Calculated properties

At the LDA level, ZnCN2 in R-3m, No. 166 shows a calculated smallest direct gap of 3.404 eV.

At the PBEsol level, YScInN3 in Imm2, No. 44 (biaxially strained by -1.5% in the (001) plane) shows a calculated smallest direct gap of 1.285 eV.

According to PBEsol, ZrGeO4 in Cmmm (+1.5% biaxial strain in the (001) plane) has a calculated smallest direct gap of 1.308 eV.

At the PBEsol level, Sr2Hf3S8 in C2/m, No. 12 shows a calculated smallest direct gap of 1.643 eV.

At the WC level, K3Cl2Br in P-3m1 shows a calculated smallest direct gap of 4.575 eV.

According to GAM, ScBiO3 in Cc, No. 9 (biaxially strained by +1.5% in the (001) plane) has a calculated smallest direct gap of 2.950 eV.

According to LDA, ordered In0.5Ga0.5S0.5Te0.5 in Pm, No. 6 has a calculated smallest direct gap of 1.202 eV.

According to HISS, BeHg6Te7 in R3m has a calculated smallest direct gap of 0.518 eV and a hole mass (harmonic mean over directions) of 0.103 m_e.